Computed values

Formula, Space group, Method, Total EPC strength
BaPtGe2, "Cmcm, no. 63", linear response in PBEsol, 0.62